Computed values

* NbVO5 (niobium vanadium oxide) (Pnma), Ta_Nb defect, 1 out of 4: r²SCAN (remark: doubtful) substitutional energy -0.80 eV
* Sc4C3 (I-43d), Sr substituting for Sc, 1 in 16: GGA-PBEsol substitutional energy 3.49 eV
* In2BP3 (I-4m2), Zn_In defect, 1 out of 10: WC (remark: doubtful: it includes the strain energy of another functional's geometry) substitutional energy -0.05 eV
* Nb3In (Pm-3n), Zr substituting for In, 1 in 8: mBEEF (remark: doubtful: it includes the strain energy of another functional's geometry) substitutional energy 0.04 eV
* Na3NpO4 (Fmmm), N substituting for O (site 2 of 3), 1 in 16: r²SCAN (remark: doubtful: it includes the strain energy of another functional's geometry) substitutional energy 3.71 eV
* ordered In0.4Ga0.6N (I-4m2), O_N defect (site 2 of 3), 1 out of 25: HSE (remark: doubtful: it includes the strain energy of another functional's geometry) substitutional energy -1.66 eV
* Sr-Pt-Sn compound Sr2Pt3Sn (R-3m), Ba_Sr defect, 1 out of 8: GGA-PBEsol substitutional energy 0.32 eV
* Al2Te2ClI (Cm), Hg_Al defect (next to 1 Cl), 1 out of 12: HSE06+D3(BJ) (remark: doubtful: it includes the strain energy of another functional's geometry) substitutional energy 2.76 eV
* NaAgTl2F6 (sodium silver thallium fluoride) (R3), O_F defect (2-fold site), 1 out of 18: HSE substitutional energy 3.16 eV
* La-Ir-Pd compound La2IrPd (Fm-3m), Ni_Ir defect, 1 out of 8: r2SCAN+rVV10 substitutional energy 1.09 eV
* Zr2TiSnTe8 (zirconium titanium tin telluride) (P2/m), I_Te defect (next to 1 Sn, 1 Ti and 1 Zr), 1 out of 16: rVV10 substitutional energy -1.02 eV
* Mg2PN3 (Cmc21), Bi substituting for P, 1 in 8: HSE (remark: doubtful: it includes the strain energy of another functional's geometry) substitutional energy 7.47 eV
* WCrCo2 (P4/mmm), Hf substituting for W, 1 in 8: r2SCAN+SOC substitutional energy -0.11 eV
* Ag2CuSnS4 (I-4), Al substituting for Sn, 1 in 4: BEEF-vdW substitutional energy -1.11 eV
* Mg2Ir2Si (magnesium iridium silicide) (C2/m), Au_Ir defect, 1 out of 12: r2SCAN+SOC (remark: doubtful: it includes the strain energy of another functional's geometry) substitutional energy 1.31 eV
* Ga5P3Se3 (Pm), As_Se defect (2-fold site), 1 out of 9: r²SCAN substitutional energy 1.62 eV